Calculated properties

- fluorite-type PtIn2: r2SCAN unscreened plasma energy of free electrons 7.96 eV, lowest plasmon 12.91 eV, plasmonic quality −ε1/ε2 at 633 nm 2.2, sunlight absorbed by an opaque piece 24 %, daylight through a 10 nm film 53 %, mean interband ε2 from 800 to 2500 nm 20
- Ni2In-type MnNiGa: r2SCAN permittivity at 633 nm (ε1) -0.87, permittivity at 633 nm (ε2) 18